Crystal & Space group & Method & Result \\
\hline
Ca2LaBiN & No. 123 & r²SCAN+rVV10 & Im ε_inter at ħω = 3 eV 8.6; Im ε_inter at ħω = 5 eV 6.5 \\
Sr2MgAg4Sn3 & No. 115 & r2SCAN meta-GGA & Im ε_inter at ħω = 3 eV 9.3; Im ε_inter at ħω = 5 eV 4.9 \\
Ca3AuGa2 & No. 65 & r2SCAN meta-GGA & Im ε_inter at ħω = 3 eV 6.4; Im ε_inter at ħω = 5 eV 4.2 \\
Bi2SbAs & No. 166 & r²SCAN+rVV10 & Im ε_inter at ħω = 3 eV 1.5; Im ε_inter at ħω = 5 eV 0.66 \\
La2Rh4AuSb3 & No. 115 & r2SCAN meta-GGA & Im ε_inter at ħω = 0.5 eV 47; Im ε_inter at ħω = 0.75 eV 40; Im ε_inter at ħω = 1 eV 34; Im ε_inter at ħω = 1.25 eV 26; Im ε_inter at ħω = 1.5 eV 19; Im ε_inter at ħω = 2 eV 16 \\
LaMg4In15 & P4/mmm & r2SCAN meta-GGA & Im ε_inter at ħω = 0.5 eV 208; Im ε_inter at ħω = 0.75 eV 128; Im ε_inter at ħω = 1 eV 81; Im ε_inter at ħω = 1.25 eV 55; Im ε_inter at ħω = 1.5 eV 37; Im ε_inter at ħω = 2 eV 17 \\
Ca3GaAlGe2 & No. 44 & r2SCAN meta-GGA & Im ε_inter at ħω = 0.5 eV 2.9; Im ε_inter at ħω = 0.75 eV 5.4; Im ε_inter at ħω = 1 eV 10; Im ε_inter at ħω = 1.25 eV 12; Im ε_inter at ħω = 1.5 eV 8.5; Im ε_inter at ħω = 2 eV 15 \\
Er2Al3Ge4 & No. 64 & r2SCAN meta-GGA & Im ε_inter at ħω = 3 eV 24; Im ε_inter at ħω = 5 eV 8.2 \\